formula	symmetry	system	functional	remark	result
triclinic AlPS3Se	#1	(001) biaxial strain, ε = +1.6%	r2SCAN	-	longest Al–X distance (X = first-shell neighbor) 2.400 Å; lattice strain Δd/d0 of the (001) planes -1.774 %
cubic ErCu4Zn	#216	-	OFR2	-	net magnetization 0.45 μB/atom
rhombohedral NaGeCl3	#161	-	PBEsol	-	lowest q = 0 optical phonon frequency ν_opt (minus sign if imaginary) 44.74 cm^-1; average electronic part of the relative permittivity 3.421; n_avg (long-wavelength limit, mean over directions) 1.850; optical anisotropy Δn (ne − no) -0.004
MgTaN2	I41/amd	-	r2SCAN+SOC	doubtful: it includes the strain energy of another functional's geometry	ΔEf -1.28 eV/atom